DFT results

DFT-r2SCAN run on Pb2ScLiO6 (R3, rhombohedral), +1.6% uniaxial deformation along [11-20] finished: E_strained − E_unstrained = 1.497 meV per atom, uniaxial normal stress (compression negative) = 2.405 GPa
DFT-PBEsol run on Ga4CdZnO8 (C2/m, monoclinic), [001]–[010] shear strain: +1.2% finished: E_strained − E_unstrained = 0.241 meV per atom, shear stress = 0.594 GPa
vdW-DF2 run on GeSi2C3 (Cm, monoclinic), +2% biaxial strain parallel to (001) finished: E_strained − E_unstrained = 11.29 meV per atom, average in-plane stress (tensile positive) = 7.321 GPa
DFT-PBEsol run on Ga5InAs3Sb3 (P3m1, trigonal), +2.4% biaxial strain parallel to (0001) finished: E_strained − E_unstrained = 11.11 meV per atom, average in-plane stress (tensile positive) = 2.667 GPa
WC run on SnPb2S2Te (P-3m1, trigonal), [0001] axis strained by +2.4%, remaining dimensions unchanged finished: E_strained − E_unstrained = 3.509 meV per atom, uniaxial normal stress (compression negative) = 1.768 GPa
r²SCAN+D4 run on AlIn3As4 (R3m, rhombohedral), +2.4% uniaxial deformation along [11-20] finished: E_strained − E_unstrained = 3.954 meV per atom, uniaxial normal stress (compression negative) = 1.955 GPa
DFT-r2SCAN run on RbCd4P2As (R-3m), +0.5% biaxial strain in the (0001) plane finished: E_strained − E_unstrained = 0.440 meV per atom, average in-plane stress (tensile positive) = 0.539 GPa
SevenNet-0 (machine-learned potential) run on Sn4CuNi (P4/mmm, tetragonal), [110]–[001] shear strain: +3.6% finished: E_strained − E_unstrained = 0.915 meV per atom, shear stress = 0.390 GPa